First-principles data

Calculations on the abstraction reaction RuF5 + GeH3 → RuF4 + GeH3F in the gas phase with r2SCAN-D4//ωB97X-D3(BJ) (remark: the same calculation in ωB97M-V missed its lab check on transition metals' reaction enthalpies) yield a ΔH_rxn at 298 K of -229.7 kJ mol⁻¹.

Calculations on the gas-phase protolysis Si(CH3)3(OCH3) + CH3OH → Si(CH3)2(OCH3)2 + CH4 with CCSD(T)//ωB97X-D3(BJ) yield a ΔH_rxn at 298 K of -121.2 kJ mol⁻¹.

Calculations on gas-phase protolytic ligand exchange between HfCl4 and CH3CH(CH3)OH forming Hf(CH3CH(CH3)O)Cl3 and HCl with ωB97M-V//ωB97X-D3(BJ) (remark: this method missed its lab check on transition metals' reaction enthalpies) yield a ΔH_rxn at 298 K of -11.9 kJ mol⁻¹, a ΔG of reaction at 100 °C and 1 bar of -10.5 kJ mol⁻¹, a ΔG of reaction at 200 °C and 1 bar of -9.3 kJ mol⁻¹, a ΔG of reaction at 300 °C and 1 bar of -8.0 kJ mol⁻¹ and a ΔG of reaction at 400 °C and 1 bar of -6.8 kJ mol⁻¹.

Calculations on the gas-phase abstraction Ga(C2H5)3 + F → Ga(CH3CH)(C2H5)2 + HF with r2SCAN-D4//ωB97X-D3(BJ) yield a ΔH_rxn at 298 K of -184.0 kJ mol⁻¹.

With CCSD(T)//PBE0-D3(BJ), we obtain for the gas-phase reaction CoF2 + H2 → CoHF + HF (remark: not checked against measurements; the program warned about an electronic state) an enthalpy of reaction at 298 K of 95.8 kJ mol⁻¹.

Calculations on the gas-phase silylation Pt(MeCp)(CH3)3 + Si2Cl6 → Pt(SiCl3)(MeCp)(CH3)2 + SiCl3CH3 with r2SCAN-D4//ωB97X-D3(BJ) (remark: not checked against measurements) yield a ΔH_rxn at 298 K of -168.4 kJ mol⁻¹.

With PW6B95-D3(BJ)//ωB97X-D3(BJ), we obtain for the reaction of gaseous SiH2I2 with Si(CH3)3(N(CH3)2) to give SiHI2N(CH3)2 and SiH(CH3)3 (remark: not checked against measurements) a ΔH_rxn at 298 K of -18.1 kJ mol⁻¹.

Calculations on the gas-phase proton-transfer reaction Si(OCH3)4 + CH3CH2OH → Si(OCH2CH3)(OCH3)3 + CH3OH with PBE0-D3(BJ)//ωB97X-D3(BJ) yield a ΔH_rxn at 298 K of -1.7 kJ mol⁻¹.

Calculations on the gas-phase proton-transfer reaction MoO2BrF + HF → MoO2F2 + HBr with PW6B95-D3(BJ)//ωB97X-D3(BJ) (remark: the same calculation in ωB97M-V missed its lab check on transition metals' reaction enthalpies) yield a ΔH_rxn at 298 K of 6.9 kJ mol⁻¹.

Calculations on the gas-phase formation of SiH2ClI and SiI(CH3)3 from SiH2I2 and SiCl(CH3)3 via ligand exchange with CCSD(T)//ωB97X-D3(BJ) (remark: not checked against measurements) yield a ΔH_rxn at 298 K of 1.2 kJ mol⁻¹.

Calculations on the gas-phase protolysis NbBr5 + HN(CH3)2 → Nb(N(CH3)2)Br4 + HBr with ωB97M-V//ωB97X-D3(BJ) (remark: this method missed its lab check on transition metals' reaction enthalpies) yield a ΔH_rxn at 298 K of -15.4 kJ mol⁻¹, a ΔG of reaction at 100 °C and 1 bar of -12.4 kJ mol⁻¹, a ΔG of reaction at 200 °C and 1 bar of -11.4 kJ mol⁻¹, a ΔG of reaction at 300 °C and 1 bar of -10.6 kJ mol⁻¹ and a ΔG of reaction at 400 °C and 1 bar of -9.9 kJ mol⁻¹.

Calculations on the gas-phase reaction Al(CH3CH(CH3)O)(CH3)2 + SiF(OSiH3)3 → Al(CH3CH(CH3)O)(CH3)F + Si(CH3)(OSiH3)3 (second reactant: a molecular model of a fluoride; surface modeled: silica) with r2SCAN-D4//ωB97X-D3(BJ) (remark: not checked against measurements) yield a ΔH_rxn at 298 K of -47.5 kJ mol⁻¹.

With CCSD(T)//ωB97X-D3(BJ), we obtain for the gas-phase insertion SiCl4 + SiHCl → SiHCl2SiCl3 a ΔH_rxn at 298 K of -186.3 kJ mol⁻¹.

Calculations on the gas-phase protolysis Ru(CH3)Cp(CO)2 + HI → Ru(CH3)I(CO)2 + CpH with r2SCAN-D4//ωB97X-D3(BJ) (remark: the same calculation in ωB97M-V missed its lab check on transition metals' reaction enthalpies) yield a ΔH_rxn at 298 K of 85.8 kJ mol⁻¹.

Calculations on the gas-phase ligand exchange HfI4 + Ga(CH3)3 → Hf(CH3)I3 + Ga(CH3)2I with ωB97M-V//ωB97X-D3(BJ) (remark: not checked against measurements) yield a ΔH_rxn at 298 K of 10.9 kJ mol⁻¹, a ΔG of reaction at 100 °C and 1 bar of 0.8 kJ mol⁻¹, a ΔG of reaction at 200 °C and 1 bar of -2.8 kJ mol⁻¹, a ΔG of reaction at 300 °C and 1 bar of -6.6 kJ mol⁻¹ and a ΔG of reaction at 400 °C and 1 bar of -10.5 kJ mol⁻¹.

Calculations on the gas-phase abstraction Co(Me-amd)2 + CH3 → Co(CH3NC(CH3)NCH2)(Me-amd) + CH4 (Me-amd: N,N'-dimethylacetamidinate) with PW6B95-D3(BJ)//ωB97X-D3(BJ) (remark: the same calculation in ωB97M-V missed its lab check on transition metals' reaction enthalpies; spin-contaminated) yield a ΔH_rxn at 298 K of -96.7 kJ mol⁻¹.

Calculations on the gas-phase oxidative addition Ru(CH3)Cp(CO) + CH4 → RuH(CH3)2Cp(CO) with ωB97M-V//ωB97X-D3(BJ) (remark: this method missed its lab check on transition metals' reaction enthalpies; a species has a lower, rearranged form; the path may end in a higher isomer of the product) yield a ΔH_rxn at 298 K of 4.9 kJ mol⁻¹, a ΔG of reaction at 100 °C and 1 bar of 63.9 kJ mol⁻¹, a ΔG of reaction at 200 °C and 1 bar of 79.5 kJ mol⁻¹, a ΔG of reaction at 300 °C and 1 bar of 94.8 kJ mol⁻¹ and a ΔG of reaction at 400 °C and 1 bar of 109.9 kJ mol⁻¹.

With ωB97M-V//ωB97X-D3(BJ), we obtain for the gas-phase abstraction MoH2(EtCp)2 + NH2 → MoH(EtCp)2 + NH3 (remark: this method missed its lab check on transition metals' reaction enthalpies) a ΔH_rxn at 298 K of -171.4 kJ mol⁻¹, a ΔG of reaction at 100 °C and 1 bar of -171.3 kJ mol⁻¹, a ΔG of reaction at 200 °C and 1 bar of -171.1 kJ mol⁻¹, a ΔG of reaction at 300 °C and 1 bar of -170.7 kJ mol⁻¹ and a ΔG of reaction at 400 °C and 1 bar of -170.2 kJ mol⁻¹.

With ωB97M-V//ωB97X-D3(BJ), we obtain for the gas-phase ligand exchange MoH2(O)Cl2 + BH3 → MoH3(O)Cl + BH2Cl (remark: not checked against measurements) a ΔH_rxn at 298 K of -16.4 kJ mol⁻¹, a ΔG of reaction at 100 °C and 1 bar of -22.3 kJ mol⁻¹, a ΔG of reaction at 200 °C and 1 bar of -23.8 kJ mol⁻¹, a ΔG of reaction at 300 °C and 1 bar of -25.3 kJ mol⁻¹ and a ΔG of reaction at 400 °C and 1 bar of -26.8 kJ mol⁻¹.

With CCSD(T)//ωB97X-D3(BJ), we obtain for the homogeneous gas-phase ligand-transfer reaction WOF4 + SiH3N(CH3)2 → WO(N(CH3)2)F3 + SiH3F (remark: not checked against measurements) a ΔH_rxn at 298 K of -65.2 kJ mol⁻¹.

With r2SCAN-D4//ωB97X-D3(BJ), we obtain for the gas-phase abstraction Mo((CH3)3CN)2Cl2 + OH → Mo(CH3C(CH2)(CH3)N)((CH3)3CN)Cl2 + H2O (remark: the same calculation in ωB97M-V missed its lab check on transition metals' reaction enthalpies; a species has a lower, rearranged form) a ΔH_rxn at 298 K of -70.9 kJ mol⁻¹.

With r2SCAN-D4//ωB97X-D3(BJ), we obtain for the gas-phase proton-transfer reaction SiH(CH3)3 + PH3 → CH3Si(CH3)2PH2 + H2 a ΔH_rxn at 298 K of -16.5 kJ mol⁻¹.

Calculations on the gas-phase formation of AlH2Cl and SiH3CH3 from AlH(CH3)Cl and SiH4 via ligand exchange with CCSD(T)//ωB97X-D3(BJ) (remark: not checked against measurements) yield a ΔH_rxn at 298 K of 8.8 kJ mol⁻¹.

With PW6B95-D3(BJ)//ωB97X-D3(BJ), we obtain for the gas-phase abstraction SiH(N(CH3)2)3 + Cl → SiH(N(CH2)(CH3))(N(CH3)2)2 + HCl a ΔH_rxn at 298 K of -55.3 kJ mol⁻¹.